First-principles data

rev-vdW-DF2//r²SCAN+rVV10 run on bare Co(0001), tetrakis(dimethylamido)hafnium adsorbed on a full inhibitor layer of acetylacetone (enol) (bound by Hacac → C5H7O2* + ½ H2; 2.7 per nm²), less one molecule per cell,, 1.47 nm² cell (remark: not checked against measurements) finished: adsorption energy of the intact molecule, negative when bound = -0.38 eV
r²SCAN+rVV10 run on bare W(110), tetrakis(ethylmethylamido)hafnium adsorbed on a full inhibitor layer of pyridine (bound by pyridine → C5H4N* + ½ H2; 4.7 per nm²), 1.48 nm² cell (remark: not checked against measurements) finished: adsorption energy of the intact molecule, negative when bound = -0.75 eV
ωB97M-V//r²SCAN+rVV10 run on a-SiO2 slab with 4.1 surface OH per nm², bis(ethylcyclopentadienyl)ruthenium adsorbed on a full inhibitor layer of benzotriazole (bound by benzotriazole + OH* → C6H4N3* + H2O; 2.1 per nm²), lateral cell area: 1.45 nm² (remark: not checked against measurements; one patch of a glass that a learned potential made; the slab has a lower form) finished: adsorption energy of the intact molecule, negative when bound = -1.20 eV
r²SCAN+rVV10 run on hydroxylated m-ZrO2(-111), bridging OH coverage 4.5 nm⁻², trimethoxy(propyl)silane adsorbed, lateral cell area: 1.33 nm² (remark: not checked against measurements; includes a rearrangement of the surface) finished: adsorption energy of the intact molecule, negative when bound = -2.24 eV
rev-vdW-DF2//r²SCAN+rVV10 run on a-TiO2 slab with 4.1 surface OH per nm², H2O adsorbed on a full inhibitor layer of (dimethylamino)trimethylsilane (bound by SiMe3(NMe2) + H* → SiC3H9* + C2H7N; 3.4 per nm²), lateral cell area: 1.46 nm² (remark: r2SCAN+rVV10 missed its lab check on layers' densities and losses; one patch of a glass that a learned potential made) finished: adsorption energy of the intact molecule, negative when bound = -0.39 eV
optB88-vdW//r²SCAN+rVV10 run on clean Cu(111), tricarbonyl(2,3-dimethylbutadiene)ruthenium adsorbed on a full inhibitor layer of butanethiol (bound by BuSH → C4H9S* + ½ H2; 6.1 per nm²), lateral cell area: 1.48 nm² (remark: not checked against measurements) finished: adsorption energy of the intact molecule, negative when bound = -0.58 eV
optB88-vdW//r²SCAN+rVV10 run on β-Si3N4(0001) with 6.0 OH/nm² and 6.0 NH/nm², H2O adsorbed on a full inhibitor layer of bis(dimethylamino)dimethylsilane (bound by SiMe2(NMe2)2 + H* → SiC4H12N* + C2H7N; 2.0 per nm²), lateral cell area: 1.50 nm² (remark: r2SCAN+rVV10 missed its lab check on layers' densities and losses; the slab has a lower form) finished: adsorption energy of the intact molecule, negative when bound = -0.40 eV
RPBE//r²SCAN+rVV10 run on bare Ru(0001), (cyclopentadienyl)tris(dimethylamido)hafnium adsorbed, 1.01 nm² cell (remark: not checked against measurements; crowded by its periodic images) finished: adsorption energy of the intact molecule, negative when bound = 1.02 eV
rev-vdW-DF2//r²SCAN+rVV10 run on a-HfO2 slab with 6.7 surface OH per nm², (cyclopentadienyl)tris(dimethylamido)hafnium adsorbed on a full inhibitor layer of ethanethiol (bound by EtSH + OH* → C2H5S* + H2O; 3.3 per nm²), lateral cell area: 1.19 nm² (remark: not checked against measurements; one patch of a glass that a learned potential made) finished: adsorption energy of the intact molecule, negative when bound = -0.78 eV
ωB97M-V//r²SCAN+rVV10 run on amorphous Ta2O5 with 4.7 OH per nm², tricarbonyl(trimethylenemethane)ruthenium adsorbed on a full inhibitor layer of butanethiol (bound by BuSH + OH* → C4H9S* + H2O; 3.1 per nm²), less one molecule per cell,, 1.27 nm² cell (remark: not checked against measurements; one patch of a glass that a learned potential made; the slab has a lower form) finished: adsorption energy of the intact molecule, negative when bound = -1.05 eV
r²SCAN+rVV10 run on bare TiN(100), TiCl4 adsorbed on a full inhibitor layer of acetic acid (bound by AcOH → C2H3O2* + ½ H2; 5.6 per nm²), 1.78 nm² cell (remark: not checked against measurements; the adsorbed precursor is ionized, so this holds only at about one per cell) finished: adsorption energy of the intact molecule, negative when bound = -0.78 eV
r²SCAN+rVV10 run on a-Al2O3 slab with 7.2 surface OH per nm², Mo(CO)6 adsorbed on a full inhibitor layer of 2,2,6,6-tetramethyl-3,5-heptanedione (enol) (bound by Hthd + OH* → C11H19O2* + H2O; 1.8 per nm²), less one molecule per cell,, lateral cell area: 1.11 nm² (remark: not checked against measurements; one patch of a glass that a learned potential made; the slab has a lower form) finished: adsorption energy of the intact molecule, negative when bound = -0.75 eV
optB88-vdW//r²SCAN+rVV10 run on amorphous WO3 with an OH density of 4.1 nm⁻², as a model of native W oxide, MoF6 adsorbed, lateral cell area: 1.46 nm² (remark: not checked against measurements; one patch of a glass that a learned potential made) finished: adsorption energy of the intact molecule, negative when bound = -0.58 eV
optB88-vdW//r²SCAN+rVV10 run on clean Mo(110), Mo(CO)6 adsorbed on a full inhibitor layer of pivalic acid (bound by tBuCOOH → C5H9O* + O* + ½ H2; 2.6 per nm²), lateral cell area: 1.54 nm² (remark: not checked against measurements) finished: adsorption energy of the intact molecule, negative when bound = -0.54 eV
HSE06-D3(BJ)//r²SCAN+rVV10 run on amorphous MoO3 with 4.1 OH per nm² (a model of molybdenum's native oxide), acetic acid adsorbed, 1.46 nm² cell (remark: not checked against measurements; one patch of a glass that a learned potential made) finished: adsorption energy of the intact molecule, negative when bound = -0.92 eV